First-principles data

Task: estimate the r2SCAN result for Au2CaIn2Mg2 (No. 166).
Answer: volume 22.7 A^3/atom

Q: What does r2SCAN give for Cm(SO4)F (Pnma)?
A: The computed Eg is 4.79 eV.

Q: What does HSE06 give for cesium tin(IV) iodide double perovskite?
A: The computed Eg is 0.77 eV.

Task: estimate the r²SCAN+U+rVV10 result for molybdenum pentafluoride (MoF5) (No. 15).
Answer: magnetisation μ0M 0.15 T

Task: estimate the r²SCAN+rVV10 result for RaPo (Fm-3m).
Answer: conduction-band effective mass 0.38 m₀

Task: estimate the r²SCAN+rVV10 result for C11H8Cl2N2OS (No. 2).
Answer: conduction-band effective mass at 10° from [1−10] 3.8 m₀, effective electron mass at 5° to the c direction 11 m₀ and conduction-band effective mass at 13° from [110] 19 m₀

Task: estimate the r2SCAN result for GaIn8Sn6 (No. 148).
Answer: spectral reflectance R(λ) at 450 nm 82 %, spectral reflectance R(λ) at 550 nm 82 %, spectral reflectance R(λ) at 633 nm 83 % and spectral reflectance R(λ) at 650 nm 83 %

Q: What does r2SCAN give for Ca2Ir5B4 (Fmmm)?
A: The intraband plasma frequency is 3.41 eV, the root mean square (RMS) electron velocity on the Fermi surface is 4.08 ×10⁵ m/s, the interconnect figure of merit ρλ is 20.3 ×10⁻¹⁶ Ω m², the smallest principal plasma frequency is 2.92 eV, the max. plasma freq. is 3.87 eV and the ρλ product along the best axis is 17.5 ×10⁻¹⁶ Ω m².